Calculated properties

With DFT (LDA), we obtain for NiS [P4/nmm] a formation energy from the elements of -0.4 eV per atom. In the lab, NiS (millerite, R3m) shows a formation enthalpy of -82 kJ/mol (298.15 K). With revPBE, we obtain for trigonal NbRe2 [P-3m1, no. 164] a volume of 16 Å^3/atom. Calculations on InAg7O4 [C2/m] with DFT-PBE yield a ρ of 6.694 g cm⁻³, an average distance from each atom to its closest neighbor of 2.115 Å, a lattice parameter a of 7.222 Å, a lattice parameter b of 6.692 Å, a lattice parameter c of 9.715 Å and an interaxial angle β in the conventional cell of 99.33 deg. With DFT-PBEsol, we obtain for baddeleyite-type TiO2 [P21/c] (remark: doubtful) a directional harmonic mean hole mass ⟨1/mh*⟩⁻¹ of 2.897 m0. As measured, TiO2 (anatase, I41/amd) has a hole mass of 0.8 m_e (298 K). With DFT-PBEsol, we obtain for monoclinic Ce3ZrO8 [C2/m, no. 12] (+0.75% biaxial strain in the (100) plane) (remark: doubtful) a directional harmonic mean hole mass ⟨1/mh*⟩⁻¹ of 1.739 m0. Calculations on tetragonal SnVGe2 [P-4m2, no. 115] (on the lattice of SnSiGe2) with HSE03 yield a largest single-site spin moment (m_max) of 1.437 Bohr magnetons. Calculations on tetragonal V2Se5 [I4/mmm, no. 139] with PET-MAD-S 1.6 (machine-learned potential) yield a softest optical mode frequency at q = 0 (negative if unstable) of 37.93 cm^-1. Calculations on monoclinic ordered Cd0.75Zn0.25O [Cm, no. 8] with MACE-MPA-0 (machine-learned potential) yield a formation energy from the elements of -1.2 eV per atom.